formula, space group, case, theory, remark, result
LiSmP₄O₁₂, "C2/c, monoclinic", -, r2SCAN meta-GGA, 4f moments left out, magnetic moment 0.0 μB per atom
TiRhPt₂, "P4/mmm, tetragonal", -, r2SCAN meta-GGA, -, magnetic moment 0.0 μB per atom
NeIr₄P₁₂, "Im3̄, cubic", -, r2SCAN meta-GGA, -, density 7.37 g/cm³; energy above competing phases 14 meV/atom; cohesive energy 4.76 eV/atom
Sr₂CdCl₄F₂, "P4̄m2, tetragonal", -, rev-vdW-DF2, -, calculated least direct gap 3.20 eV
KInSi, "P6̄m2, hexagonal", "temperature: 300, grain: 50", "Boltzmann equation in PET-MAD, on a structure that the potential relaxed and DFT didn't", -, share of the lattice thermal conductivity that is tunnelling between modes at 300 K by the Boltzmann equation in a learned potential 1 %; share of the heat-carrying phonons' scattering that is by four-phonon collisions at 300 K by the Boltzmann equation in a learned potential 24 %; free path beyond which half of the heat is carried at 300 K by the Boltzmann equation in a learned potential 39.0 nm; mean lattice thermal conductivity in grains of 50 nm at 300 K by the Boltzmann equation in a learned potential 2.87 W/(m K)
KPtSi, "Pnma, orthorhombic", -, r2SCAN+rVV10, -, width of the clear window above the lowest plasmon 0.00 eV; width of the hyperbolic range of photon energy 0.91 eV; chroma C* 24; lightness L* 66; redness a* 4; yellowness b* 24
MnFeAl₂, "P4/mmm, tetragonal", -, r2SCAN meta-GGA, -, density 5.12 g/cm³; energy above competing phases 4 meV/atom; cohesive energy 4.05 eV/atom; states at Fermi level 0.42 per eV per atom
K₂PdC₂, "Immm, orthorhombic", -, r2SCAN meta-GGA, -, volume 24 Å³ per atom